Calculated properties

Within r2SCAN, Mg2RuGe2 [C2/m, #12] is found to have a reflectivity for light of wavelength 450 nm of 46 %, a reflectivity for light of wavelength 550 nm of 46 %, a reflectivity for light of wavelength 633 nm of 47 % and a reflectivity for light of wavelength 650 nm of 48 %.